Computed values

| Formula | System | Functional | Remark | Result |
|---|---|---|---|---|
| H-covered Ge(001)-2×1, with its top layer of Si | band of the wag of SiH2 bonded to two Ge (2 modes per cell) at the reacting site before the step H* + H* → H2(g) (with both atoms from the first of two neighbouring top atoms that aren't dimerised (SiH-H and SiH-H); each site atom also has an outer H), 2.6 nm² surface cell | rev-vdW-DF2 | - | harmonic wavenumber (intensity-weighted mean) 623 cm-1 |
| amorphous GaZnO_x with Ga/Zn = 1/5 (atomic ratio) | - | DD-PBE0 | a learned potential made the glass | electronic dielectric constant 3.47 |
| monoclinic P21/c ZrO2 with 3.12% cation-site Ca doping and 1.56% of O sites vacant for charge compensation | -2% biaxial strain relative to the polar phase's (001) plane, lowest-energy orientation for this phase, one Zr31CaO63 SQS cell | DFT (r2SCAN) | not checked against measurements | shortest edge of the pseudocubic cell 4.974 Å; middle edge of the pseudocubic cell 5.182 Å; longest edge of the pseudocubic cell 5.410 Å |
| amorphous HfO2 with 6.7 OH per nm² | reaction [C6H6N]* + MoCl5 → Cl* + [C6H6N]MoCl4 at a full inhibitor layer of aniline (bound by aniline + OH* → C6H6N* + H2O; 4.2 per nm²), 1.19 nm² cell, gas at 10 Pa | transition-state theory on optB88-vdW//r2SCAN+rVV10 | not checked against measurements; from a constrained structure, not a true saddle; one patch of a glass that a learned potential made; the adsorbed precursor is ionized, so this holds only at about one per cell; the separated products may be too high; with estimated vibrations | log10 of the net rate per site in s⁻¹, ignoring competing reactions (250 °C) -4.5; log10 of the net rate per site in s⁻¹, ignoring competing reactions (400 °C) -3.9; log10 of the net rate per site in s⁻¹, ignoring competing reactions (550 °C) -3.5 |
| bare Cu(111) | reaction HfCp(NMe2)3 → Hf(C5H5)(NMe2)2* + NMe2* (HfCp(NMe2)3 = (cyclopentadienyl)tris(dimethylamido)hafnium) at a full inhibitor layer of CF3COOH (bound by CF3COOH → C2O2F3* + ½ H2; 6.1 per nm²), 1.48 nm² cell, gas at 10 Pa | transition-state theory on r2SCAN+rVV10 | not checked against measurements; a lower path may exist; from a constrained structure, not a true saddle; the adsorbed precursor is ionized, so this holds only at about one per cell; the final products' energy is unknown; the inhibitors move aside, over an unknown barrier; with estimated vibrations | log10 of the net rate per site in s⁻¹, ignoring competing reactions (150 °C) -62.1; log10 of the net rate per site in s⁻¹, ignoring competing reactions (250 °C) -51.3; log10 of the net rate per site in s⁻¹, ignoring competing reactions (350 °C) -43.9 |
| gas-phase reaction HN(CH3)2 + cyclo[OSiH2OSiH2OSiH2] → CH3N(CH3)SiH2OSiH2OSiH2OH | second reactant: a molecular model of a siloxane ring of three Si; surface modeled: silica | r2SCAN-D4//ωB97X-D3(BJ) | not checked against measurements | activation enthalpy at 298 K (from separated reactants, singlet path) 73.3 kJ/mol |
| V_O + 2H near the interface of a-Al2O3 on bixbyite In2O3(001) | 5.2 Å into the a-Al2O3 from interface 1 | hybrid DFT (HSE06) | one site in one model; a nearby site is lower; a lower state of another sort isn't counted; a lower structure may be missing; the passivant doesn't stay bonded at the defect; binding against interstitial H probably comes from the glass's unlike sites, not an attraction; includes a wider rearrangement of the stack; not checked against measurements | binding energy (positive if bound) relative to 2 separate atoms of interstitial H 4.9 Å into the amorphous Al2O3 (Fermi level at mid-gap of bixbyite In2O3) 0.86 eV |
| a-In–Ga–Zn–O with cation ratio In:Ga:Zn = 2:1:1 | In atom (neighbours O at 2.02, 2.07, 2.10 and 2.56 Å; nearest metal Zn at 2.97 Å; 1.99 Å from the defect) with the most spin in its sphere at an O vacancy (charge +1; the missing O was bonded to 3 In and 1 Zn; nearest metals Zn at 1.9 Å, In at 2.0 Å, In at 2.4 Å, In at 2.7 Å and Zn at 3.5 Å) | HSE06 on r2SCAN geometries | not checked against measurements; a learned potential made the glass; this method's Ga and In couplings were 30 to 70% too small in two measured radicals; the isotropic part lacks core polarization; this form is never the stable one in HSE06 | isotropic ¹¹⁵In hyperfine coupling 2265 MHz; principal ¹¹⁵In hyperfine value (smallest in size) 2178 MHz; principal ¹¹⁵In hyperfine value (middle in size) 2179 MHz; principal ¹¹⁵In hyperfine value (largest in size) 2438 MHz |
| Ru(0001), with a quarter layer of O in hcp hollows (2×2) | surface Ru atom (bonded to 9 Ru, and to C of the adsorbate; 1.1 Å below the adsorbate-free surface's top heavy atom) beside reacted Cr(CO)6 (split into C5CrO5 (on Ru) and CO (on Ru)), coverage 0.99 per nm² | r2SCAN+rVV10 | other products may be lower | shortest bond length Ru-Ru 2.65 Å; longest bond length Ru-Ru 2.71 Å; bond length Ru-C (to the adsorbate) 1.89 Å |
| Sc-substituted GaN in the layered hexagonal phase, kept flat, with Sc at 66.7% cation-site occupancy | 0 GPa, Sc32Ga16N48 quasirandom supercell, single configuration | HSE06 on r2SCAN+rVV10 geometries | this method missed its lab check | calculated band gap (counting any defect levels) 2.2 eV |
| CH3N(CH3)CH2CHN(CH3)CH3* on Si-terminated CoSi2(111) | - | optB88-vdW//rev-vdW-DF2 | the same calculation in rev-vdW-DF2 missed its lab check | formation energy (against CH4(g), NH3(g) and H2(g)) 4.48 eV |
| amorphous InGaZnO4 of low density (5.24 g/cm³) | In atom (bonded to 6 O at 2.06 to 2.40 Å), defect-free, quenched sample 3 | r2SCAN with semicore states | such values missed their lab check, which had only other elements; a learned potential made the glass | quadrupole coupling C_Q of ¹¹⁵In -160 MHz |
| Re substitutional at the Zr site of freestanding single-layer 1T-ZrSe2 | - | rev-vdW-DF2 | - | most stable charge with Fermi level in mid gap 0.00 e |
| gaseous ZnCl(OSiH3) | name: chloro(siloxo)zinc | PBE0-D3(BJ)//ωB97X-D3(BJ) | not checked against measurements | vertical ionization energy 10.50 eV; adiabatic ionization energy 10.16 eV; vertical electron affinity 0.30 eV; adiabatic electron affinity 1.07 eV; anion vertical detachment energy 2.52 eV |
| α-cristobalite SiO2(101) surface with a single-silanol density of 4.9 nm⁻² | reaction O-WF5* + Si2H6 → O-WHF4* + SiH2(SiH3)F (ligand swap with a co-reactant; following O-H* + WF6 → O-WF5* + HF; the grafted W is bonded to one O of the surface), 1.63 nm² supercell | r2SCAN+rVV10 | - | Bader charge of the reacting W atom at the transition state 3.29 e; Bader charge of the reacting F atom at the transition state -0.79 e; Bader charge of the reacting Si atom at the transition state 2.23 e; Bader charge of the reacting H atom at the transition state -0.55 e |
| gas-phase reaction TiH(NEtMe)3 → Ti(NEtMe)2 + HNEtMe | - | ωB97M(2)//PBE0-D3(BJ) | not checked against measurements; the saddle lies below the separated products; the program warned about an electronic state; the products need a change of spin | activation enthalpy at 298 K (one step) 205.9 kJ/mol |
| gas-phase reaction e + NiOI → NiI + O⁺ + 2e | - | CCSD(T)//ωB97X-D3(BJ) | not checked against measurements | thermochemical threshold energy at 0 K 16.77 eV |
| isolated Cu⁰–Nb⁰ atom pair | lowest-energy state found, with respect to the isolated atoms | scalar-relativistic LDA | not checked against measurements | interaction energy (0.3 Å apart) 7658.4 eV; interaction energy (0.35 Å apart) 5136.3 eV; interaction energy (0.4 Å apart) 3571.4 eV; interaction energy (0.45 Å apart) 2538.8 eV; interaction energy (0.5 Å apart) 1857.6 eV; interaction energy (0.6 Å apart) 1020.4 eV |
| reaction Al(C2H5)2(Cp)* → Al(C2H5)2* + (Cp)* on Al-terminated θ-CuAl2(001) | - | rev-vdW-DF2 | this method puts whole depositions too far uphill | reaction energy (each species adsorbed separately) -0.31 eV |
| beta-SiC | substitutional phosphorus impurity at the carbon site (P_{C}), +1 charge state, 1 × 10²⁰ defects per cm³, excluding phonon scattering by free carriers | HSE06 (partly with r2SCAN force constants) + T-matrix and Boltzmann transport | the same calculation in r2SCAN missed its lab check on dopants that give free carriers; may not be converged in the phonon mesh | lattice thermal conductivity at 300 K (with only the defect's mass change) 423 W/(m K) |
| Ba-alloyed SrTiO3 perovskite with 1 Ba on the Sr sublattice per 4 formula units | (001) film at +2% biaxial strain, space group Pmm2 | r2SCAN+rVV10 | not checked against measurements; functionals give different space groups; for one orientation of the dopants | strain energy relative to the stress-free cell 30.6 meV per formula unit; mean in-plane stress (positive if tensile) 4.0 GPa |
| hydroxylated monoclinic ZrO2(-111), with 4.5 bridging OH per nm² | reaction C4H10O3P* + H2 → BuPO3H2 + H* at a full inhibitor layer of butylphosphonic acid (bound by BuPO3H2 + OH* → PC4H10O3* + H2O; 4.5 per nm²), 1.33 nm² cell, gas at 10 Pa | transition-state theory on ωB97M-V//r2SCAN+rVV10 | r2SCAN+rVV10 missed its lab check on layers' densities and losses; an unconfirmed saddle; the reference surface relaxed to a lower form; the saddle may be that of another motion; with estimated vibrations | Arrhenius activation energy of the reaction from the adsorbed state (250 °C) 3.00 eV; log10 of the rate constant of the reaction from the adsorbed state in s⁻¹ (250 °C) -18.3; log10 of the reaction probability per collision (250 °C) -31.5 |
| unsaturated Si bond with three Si back-bonds near the SiO2/Si0.75Ge0.25(001) interface, Si0.75Ge0.25 being strained to Si | 0.8 Å into the Si0.75Ge0.25 from interface 2, total charge +1, reaction: Si-H → bare Si + H in a nearby bond | DFT (r2SCAN) | one path at one site in one model; the same calculation in HSE06 missed its lab check | energy of the transition state relative to the neutral passivated site alone and a hole at the valence edge of Si0.75Ge0.25 2.58 eV |
| reactant complex of the gas-phase protolysis Ir(EtCp)(chd) + HCOOH → Ir(HCOO)(chd) + EtCpH | singlet; EtCpH: 1-ethylcyclopentadiene, chd: 1,3-cyclohexadiene | PBE0-D3(BJ)//ωB97X-D3(BJ) | not checked against measurements | enthalpy at 298 K relative to the separated reactants -29.9 kJ/mol |